Computed values

Formula & Symmetry & Theory & Result \\
\hline
Tl3Y2PuSe6 & C2/m & r²SCAN+rVV10 shifted to the HSE06 gap & 589 nm refractive index along an indicatrix axis inclined at 5° to a 2.75; refractive index at 589 nm for light polarized nearly perpendicular to the ab plane 2.77; n (E ∥ b, λ = 589 nm) 2.78 \\
K2CdP2O7 & C2/c & r2SCAN & a-axis electron effective mass 0.50 m_e; electron effective mass along the b axis 0.54 m_e; effective electron mass along c* 0.55 m_e \\
Cs3RbAu2Bi2 & Pm & r²SCAN+rVV10 & convex hull distance ΔE_hull 0.0 meV atom⁻¹; cohesive energy 2.51 eV per atom; density ρ 6.48 g/cm3; formation energy with SOC -0.501 eV per atom \\
CaNiP2 & I-4m2 & r2SCAN & number of electrons in occupied 3d states per Ni atom 8.9; occupied Ni 3d band center relative to the Fermi level -2.15 eV; number of electrons in occupied 3p states per P atom 4.0; occupied P 3p band center relative to the Fermi level -3.52 eV \\
AgCrF4 & P21/c & r²SCAN+U & convex hull distance ΔE_hull 13 meV atom⁻¹; density ρ 5.08 g/cm3 \\
ZrTe2Br5 & C2/m & r²SCAN+rVV10 shifted to the HSE06 gap & calculated blueshift of the absorption onset from the bandgap 0.16 eV; E_onset (direct absorption, α = 10/μm) 1.64 eV; absorption coefficient at 589 nm from direct transitions 11 per μm; ideal solar cell efficiency for a 0.5 μm thick absorber with direct absorption only 27.1 % \\
SrNi2AsP & I4mm & r2SCAN & DOS at EF 0.61 per eV per atom \\
TiMn2Ga4 & I4/mmm & r2SCAN & magnetic moment on the titanium atom -0.57 μB; magnetic moment on the manganese atom 3.06 μB; magnetic moment on the gallium atom -0.06 μB \\